Simulation summary

According to PET-OMat-S (machine-learned potential), Ir_Si in chalcopyrite MgSiP2 (on 1 of 10 sublattice sites) has an energy of substitution of 1.58 eV.
According to SCAN, Ca substituting for Mg in rock-salt MgSe (Fm-3m) (1 in 27) has a calculated widest band gap in the vicinity of the Fermi level of 2.494 eV and a calculated energy gap between occupied and unoccupied states of 2.494 eV. Experimentally, undoped MgSe (zincblende, F-43m) has a band gap of 4.0 eV.